With r2SCAN, we obtain for GaMg2Li in #225 a net moment of 0.00 μB per atom.
Calculations on Hg3K in #221 with r2SCAN yield a net moment of 0.00 μB per atom.
Calculations on Ni3PbO6 in #146 with r²SCAN+U yield a net moment of 0.00 μB per atom.
Calculations on NbC2O4 in #38 with r²SCAN+rVV10 yield a net moment of 0.00 μB per atom.
With r²SCAN+rVV10, we obtain for MnCl3 in #167 a net moment of 1.00 μB per atom.
With r²SCAN+rVV10, we obtain for Ru3Hf2LuSi3 in #40 a net moment of 0.00 μB per atom.
Calculations on Al3Ga6Co2Ba in #191 with r2SCAN yield a net moment of 0.00 μB per atom.
With r2SCAN, we obtain for GeSi2O6 in #144 a net moment of 0.00 μB per atom.
With r2SCAN, we obtain for IrRh2Sc3 in #164 a net moment of 0.00 μB per atom.
With r2SCAN, we obtain for MgLiSb in #186 a net moment of 0.00 μB per atom.
With r2SCAN, we obtain for TaYO4 in #36 a net moment of 0.00 μB per atom.
With r²SCAN+rVV10, we obtain for In3Ag3Te4I4 in #81 a net moment of 0.00 μB per atom.